DFT results

crystal & functional & remark & result \\
\hline
In0.4375Ga0.5625As0.3125Sb0.6875/HgZnTe (Hg content 25%) heterojunction on GaSb(110) & HSE06+SOC & - & band offset VBM(In0.4375Ga0.5625As0.3125Sb0.6875) − VBM(Hg0.25Zn0.75Te) 0.425 eV; computed E_g(In0.4375Ga0.5625As0.3125Sb0.6875) 0.273 eV; computed E_g(Hg0.25Zn0.75Te) 1.288 eV \\
ZnSe/GaAs0.8125P0.1875 on Ge(110) & HSE06+SOC & - & band offset VBM(ZnSe) − VBM(GaAs0.8125P0.1875) -0.887 eV; computed E_g(ZnSe) 2.319 eV; computed E_g(GaAs0.8125P0.1875) 1.440 eV \\
PbHfO3/SrZr0.75Sn0.25O3 heterojunction on PbHfO3(001) & a dielectric-dependent hybrid+SOC & - & band offset VBM(PbHfO3) − VBM(SrZr0.75Sn0.25O3) 1.302 eV; computed E_g(PbHfO3) 3.484 eV; computed E_g(SrZr0.75Sn0.25O3) 6.196 eV \\
ZnCdSe (Zn content 43.75%)/In0.5625Al0.4375As0.125P0.4375Sb0.4375 heterojunction on InP(110) & HSE06+SOC & - & band offset VBM(Zn0.4375Cd0.5625Se) − VBM(In0.5625Al0.4375As0.125P0.4375Sb0.4375) -1.128 eV; computed E_g(Zn0.4375Cd0.5625Se) 1.684 eV; computed E_g(In0.5625Al0.4375As0.125P0.4375Sb0.4375) 1.283 eV \\
β-(In0.125Ga0.875)2O3/β-Al0.5In0.25Ga1.25O3 heterojunction on β-Ga2O3(001) & a dielectric-dependent hybrid+SOC & this method failed a lab check: barrier for holes & band offset VBM(β-(In0.125Ga0.875)2O3) − VBM(β-Al0.5In0.25Ga1.25O3) -0.027 eV \\
LaAl0.75In0.25O3/Ba0.5Sr0.5TiO3 heterojunction on Ba0.5Sr0.5TiO3(001) & a dielectric-dependent hybrid+SOC & - & band offset VBM(LaAl0.75In0.25O3) − VBM(Ba0.5Sr0.5TiO3) -0.282 eV; computed E_g(LaAl0.75In0.25O3) 6.275 eV; computed E_g(Ba0.5Sr0.5TiO3) 3.286 eV \\
β-Al0.25Ga1.75O3/β-AlGaO3 on β-Al0.25Ga1.75O3(010) & a dielectric-dependent hybrid+SOC & this method failed a lab check: barrier for holes & band offset VBM(β-Al0.25Ga1.75O3) − VBM(β-AlGaO3) 0.044 eV \\
AlGaN (Al content 12.5%)/AlGaN (Al content 62.5%) heterojunction on AlN(0001) & HSE06+SOC & this method failed a lab check: barrier for holes & band offset VBM(Al0.125Ga0.875N) − VBM(Al0.625Ga0.375N) 0.478 eV \\